First-principles data

MnNi3Pt4 (I4/mmm) | DFT (r2SCAN) | formation energy per atom: -0.3 eV/atom